[HSE12s] Mo6Nb3W (space group P2_1/m), (010) slab, 4.5-Å-thick slab: vacuum work function = 4.42 eV